HgZn₃S₃Se [R3m, rhombohedral] by RS-DDH+SOC => calculated largest eigenvalue gap in the neighborhood of the Fermi level 1.792 eV, calculated highest occupied to lowest unoccupied eigenvalue gap 1.792 eV
TiPdP [Pnma, orthorhombic], (001) surface, d_slab = 10.9 Å by r2SCAN meta-GGA => electron work function 3.83 eV
HfNb₃WC₅ [R3m, rhombohedral], Zr_{Hf}, site fraction 1/4 by GGA-PBEsol (remark: doubtful: the cells may differ in a second way, such as a distortion that only some of them made, so their differences needn't come from the stated change) => ΔE_sub 0.14 eV
Ca₄AlSn₃ [I4/mcm, tetragonal], (101) surface, d_slab = 13.3 Å by r2SCAN meta-GGA => electron work function 3.15 eV
Pb3SSe2 [P-3m1], (11-20) surface, 6.4 Å film by r2SCAN meta-GGA => electron affinity (EA) 4.32 eV
LaYRuCu [F4̄3m, cubic], (110) surface, d_slab = 7.3 Å by r2SCAN meta-GGA => surface energy 1.08 J m⁻²
Nb [Im-3m] by WC => DOS near E_F (about ±0.4 eV) 1.464 states/eV per atom
MgZr₅In₆ [P1̄, triclinic], Ti_{Zr} (next to 8 In, 1 Mg and 3 Zr), site fraction 1/10 by r2SCAN+SOC => DOS near E_F (about ±0.4 eV) 0.569 states/eV per atom